| compound | space group | system | theory | remark | result |
|---|---|---|---|---|---|
| Hg2Rb4O | #12 | (110) surface, thickness t = 12.3 Å | r2SCAN | - | DOS within ~0.2 eV of E_F 0.439 states/eV per atom |
| Y5ScNi2Zn4 | C2/m | - | PBEsol | - | cell volume per atom 20.0 Å³/atom |
| Zn4Hg2STe5 | #1 | substitutional aluminum impurity at the zinc site (site 4 of 4), 1 in every 12 substituted | r2SCAN | - | energy of substitution 0.53 eV |
| cubic dimagnesium silicide | - | substitutional chromium impurity at the magnesium site, 1 in every 32 substituted | HSE06 | doubtful: it includes the strain energy of another functional's geometry | energy of substitution 0.91 eV |